{"compound": "model ruthenium native oxide, disordered RuO2 on Ru(0001), OH density 3.8 per nm²", "system": "reaction RuCpEt(CO)2 → C9H9O2Ru* + H* (by C-H scission; RuCpEt(CO)2 = dicarbonyl(cyclopentadienyl)(ethyl)ruthenium), supercell area of 1.57 nm²", "method": "r²SCAN+rVV10", "remark": "one patch of a glass that a learned potential made", "dTS(H–O) of the bond formed in the reaction [Å]": 1.26, "dTS(C–H) of the bond cleaved in the reaction [Å]": 1.31, "lower bound for the imaginary normal-mode frequency of the first-order saddle point [cm⁻¹]": 1223, "zero-point correction to the TS energy referenced to the separated reactants [eV]": -0.15}